HfZrSiGeO8 [I-4m2] / PBEsol / excess enthalpy over a mechanical mixture of I-4m2 HfZrSi<sub>2</sub>O<sub>8</sub> and I-4m2 HfZrGe<sub>2</sub>O<sub>8</sub> 7.825 meV atom⁻¹ / hole conductivity effective mass (directional harmonic mean) 2.551 m_e